compound  space group  theory  result
C12H10BiCl3N2  P-1  r2SCAN+rVV10  distance to the next valence band 0.01 eV
ternary skutterudite Co$_2$Ge$_3$Se$_3$  -  r2SCAN+SOC  valence spin splitting 0.00 meV; valence spin splitting coefficient α 0.00 eV Å; conduction spin splitting 0.00 meV; conduction spin splitting coefficient α 0.00 eV Å
Li-Sr-Pt-Al compound LiSr$_2$Pt$_2$Al  Ibam  r2SCAN meta-GGA  states at Fermi level with spin-orbit coupling 0.24 per eV per atom
cesium silver niobium sulfide (Cs$_2$AgNbS$_4$)  Fddd  r2SCAN+rVV10  mean Bader charge (Cs) 0.83 e; mean Bader charge (Ag) 0.33 e; mean Bader charge (Nb) 1.87 e; mean Bader charge (S) -0.96 e
Sr-Ag compound Sr$_2$Ag  C2/m  r2SCAN meta-GGA  states at the Fermi level 0.79 per eV per atom
Fe-Pd-Sn compound Fe$_2$Pd$_8$Sn  C2/m  r2SCAN meta-GGA  electrons per atom (filled shells, Fe 3d) 6.4; band centre from the Fermi level (filled shells, Fe 3d) -3.97 eV; electrons per atom (filled shells, Pd 4d) 9.4; band centre from the Fermi level (filled shells, Pd 4d) -2.97 eV; electrons per atom (filled shells, Sn 5s) 1.4; band centre from the Fermi level (filled shells, Sn 5s) -8.14 eV
Sr$_2$AgO$_2$F  R-3m  r2SCAN meta-GGA  field gradient Vzz (Ag) -22.8 ×10²¹ V/m²; field gradient's asymmetry (Ag) 0.00; field gradient Vzz (Sr) 13.7 ×10²¹ V/m²; field gradient's asymmetry (Sr) 0.00; quadrupole coupling size (Sr) 101 MHz; highest NQR line (Sr) 16.8 MHz
K2ZrBr2Cl4  C2/m  r2SCAN+rVV10 shifted to the HSE06 gap  onset of direct absorption at 1 per μm 4.52 eV; calculated onset above band gap 0.02 eV; onset of direct absorption at 10 per μm 4.61 eV; direct absorption at 589 nm 0.00 per μm; efficiency of an ideal solar cell 0.5 μm thick by direct absorption 0.0 %